Calculations on a (101̄0)-oriented surface of calcium nickel arsenide (Ca₆NiAs₂) (P6̄2m) (6.8 Å film) with PBEsol yield a density of states within about 0.2 eV of the Fermi level of 0.657 states/eV per atom.

With HSE06, we obtain for Ag2CuAl4 (Imm2) a density of states within about 0.2 eV of the Fermi level of 0.300 states/eV per atom.

With HSE06, we obtain for a (110)-oriented surface of rock-salt neptunium monotelluride (10.8 Å film) (remark: doubtful) a density of states within about 0.2 eV of the Fermi level of 0.538 states/eV per atom.

Calculations on the Mg-Au-Zn compound MgAu₃Zn₄ (C2/m) with BEEF-vdW yield a density of states within about 0.2 eV of the Fermi level of 0.233 states/eV per atom.

Calculations on the (100) surface of Ti2TaNi2Al5 (P4/mbm) (17.2 Å film) with HSE12s yield a density of states within about 0.2 eV of the Fermi level of 0.396 states/eV per atom.

Calculations on an atomically thin sheet of WOF₃ (Cmcm) (1 layer) with r2SCAN+rVV10 yield a density of states within about 0.2 eV of the Fermi level of 0.753 states/eV per atom.

Calculations on an atomically thin sheet of iridium tin sulfide (IrSnS₄) (C2/m) (1 layer) with r2SCAN+D3(BJ) yield a density of states within about 0.2 eV of the Fermi level of 0.891 states/eV per atom.

With r2SCAN, we obtain for a thin (010)-oriented layer of Y₂GeAs (about 11 Å thick (on the ordered crystal's own axes), with Lu for the outermost Y) a density of states within about 0.2 eV of the Fermi level of 0.370 states/eV per atom.

With PBEsol, we obtain for the (10-10) surface of BaCuO2 (P3121) (11.4 Å film) a density of states within about 0.2 eV of the Fermi level of 0.559 states/eV per atom.

With r2SCAN, we obtain for a (112̄0)-oriented surface of tantalum carbide (Ta₃C₂) (R3̄m) (10.9 Å film) a density of states within about 0.2 eV of the Fermi level of 0.504 states/eV per atom.

With r2SCAN, we obtain for a thin (010)-oriented layer of Cr-Pt compound CrPt₅ (about 12 Å thick) a density of states within about 0.2 eV of the Fermi level of 1.173 states/eV per atom, a spin polarisation near the Fermi level of 40.28 % and a largest spin moment on one atom of 3.037 μB.

Calculations on a (100) film of Mo2CoB2 (about 11 Å thick, with Fe for the outermost Co) with r2SCAN yield a density of states within about 0.2 eV of the Fermi level of 0.568 states/eV per atom, a spin polarisation near the Fermi level of -2.51 % and a largest spin moment on one atom of 3.167 μB.